DFT results

Task: estimate the DD-r2SCANH result for rhombohedral Zn4RbP3 (R-3m, rhombohedral).
Answer: calculated width of the largest electronic gap close to EF 1.255 eV and calculated energy of the lowest unoccupied state relative to the highest occupied state 1.255 eV

Task: estimate the PBEsol result for a (110) slab of tetragonal PtIrW2 (P4/mmm, tetragonal) (film thickness 7.7 Å).
Answer: E_surf 3.40 J/m²

Task: estimate the r2SCAN result for a (110) slab of tetragonal CuMo (P4/mmm, tetragonal) (film thickness 7.2 Å).
Answer: workfunction 4.26 eV

Task: estimate the PBEsol result for a (100) slab of monoclinic Ni4PdFe (C2/m, monoclinic) (film thickness 11.3 Å).
Answer: calculated band-gap energy 0.00 eV

Task: estimate the PBEsol result for Pb_In in tetragonal InNb (I4/mmm, tetragonal) (1 out of 12).
Answer: electronic density of states near the Fermi level (within about 0.4 eV) 0.605 states/eV per atom

Task: estimate the r2SCAN result for monoclinic PdNi3Ge4 (Cc, monoclinic).
Answer: atomic volume 14.1 Å3/atom

Q: What does PBEsol give for a neutral Rh-on-Ga antisite in Mg3RhPd2Ga3 (P-62m) (27-atom cell)?
A: The electronic density of states near the Fermi level (within about 0.4 eV) is 0.454 states/eV per atom.

Q: What does r2SCAN give for Co_Fe in tetragonal Fe2MoV5 (I4/mmm, tetragonal) (x_Co = 25%) (remark: doubtful)?
A: The lattice parameter a is 5.901 Å, the lattice constant c is 5.977 Å and the lattice volume change on a per-atom basis is 3.536 %.

Task: estimate the DSH result for monoclinic ordered In0.875Al0.125P0.875As0.125 (Pm, monoclinic).
Answer: calculated width of the largest electronic gap close to EF 1.496 eV and calculated energy of the lowest unoccupied state relative to the highest occupied state 1.496 eV

Task: estimate the MACE-MPA-0 (machine-learned potential) result for triclinic Hf3In4O12 (P1, triclinic).
Answer: heat of formation -2.63 eV/atom

Task: estimate the r2SCAN result for a (100) slab of tetragonal Sc4Ge2O (I4/mmm, tetragonal) (film thickness 8.3 Å).
Answer: workfunction 3.22 eV

Q: What does PBEsol+D3+SOC give for a sheet of monoclinic ordered In0.5Ga0.5S0.75Se0.25 (Cm, monoclinic) (2 layers thick) (remark: doubtful)?
A: The electron affinity χ is 4.57 eV.